When tetragonal VAu (P4/nmm) (at 4 GPa) is calculated with MACE-MPA-0 (machine-learned potential), the volume is 15.1 Å³/atom.
When Ir3Ga2Al (P4/mmm) is calculated with PET-OMat-S (machine-learned potential), the volume is 14.1 Å³/atom.
When orthorhombic Pt2CuLi (Pmmm) is calculated with TM, the volume is 13.2 Å³/atom.
When monoclinic CdZn2HgSeTe3 (Cm) (biaxially strained by +1% in the (001) plane) is calculated with Stillinger-Weber (force field) (remark: without LO-TO splitting), the top optical phonon is 286 cm-1.